| Compound | Symmetry | System | Functional | Result | experiment |
|---|---|---|---|---|---|
| Y2Zr5O10N2 | No. 2 | - | r2SCAN | mean atomic volume 12.7 Å³/atom | - |
| LuFe2GeC | No. 63 | double counting: fixed, bands: pbesol, kelvin: 600 | PBEsol+DMFT at 600 K with a fixed double counting | magnetic-ion share of the DMFT DOS at the gap edge where that share is smaller (0 if gapless or if a wide band sets the gap) 0.00 % | - |
| Ag2Be2SnS5 | No. 33 | - | r²SCAN+rVV10 | formation energy per atom -0.62 eV/atom | - |
| InVO3 | No. 57 | - | r²SCAN+U | total magnetic moment per atom 0.00 μB per atom | - |
| Fe3Si | No. 223 | - | r2SCAN | theoretical band gap 0.00 eV | Fe3Si (Fm-3m): band gap = 0 eV (metallic, no gap) |
| BiCu2O2(PO4) | No. 62 | - | r²SCAN+U | G 48 GPa; elastic modulus 127 GPa | - |
| Ba3Sb2P4 | No. 14 | - | r2SCAN | formation energy per atom -0.91 eV/atom | - |
| Cu6In | R-3 | - | r2SCAN | total magnetic moment per atom 0.00 μB per atom | - |